First-principles data

Compound & Symmetry & System & Theory & Result \\
\hline
Sr₂Au₃Ge₅ & #72 & (120)-oriented surface & DFT-r2SCAN & E_surf 0.62 J m-2 \\
CaAg₂O₄ & #88 & - & DD-r2SCANH with spin-orbit coupling & theoretical energy gap 2.42 eV \\
CoIr₃ & #123 & - & DFT-r2SCAN & net spin moment 0.51 μB/atom \\
K₄BeAs₂ & #166 & - & the study of doping limits (r2SCAN, against HSE06's band edges) & n-type doping limit below the CBM -0.79 eV; E_pin(p-type) − E_VBM 0.62 eV \\